Calculated properties

| formula | system | functional | remark | ΔE for moving the solute from its most stable bulk Rh site to the segregation site (negative = downhill) [eV] |
|---|---|---|---|---|
| Mo diffusion along the Rh(111)/N-terminated TiN(111) coincidence interface | 16:13 heterointerface supercell, azimuthal angle 13.9°, misfit strain of -0.4% and -0.4% accommodated in TiN | RPBE | the same calculation in r2SCAN missed its lab check; an idealized interface | -0.47 |
| diffusion of Cu within the plane of the Σ3 (111)/[1-10] symmetric tilt GB of FCC Rh | - | RPBE | the same calculation in r2SCAN missed its lab check | -0.09 |
| Ir diffusion along the coincidence interface of Rh(111) with Al-terminated α-Al2O3(0001) | matched at 3:1 surface cells, rotated by 30°, Al2O3 strained by -2.2% and -2.2% | RPBE | the same calculation in r2SCAN missed its lab check; an idealized interface; the cell's two interfaces act on each other across the thin layer | -0.04 |
| interfacial diffusion of Y at the Rh(111)/α-quartz SiO2(0001) coincidence interface with O termination | 13:4 heterointerface supercell, azimuthal angle 13.9°, misfit strain of -1.5% and -1.5% accommodated in SiO2 | DFT (PBEsol) | the same calculation in r2SCAN missed its lab check; an idealized interface; metastable, as the host can rebuild around the defect; the defect probably lies lower away from the interface | -4.93 |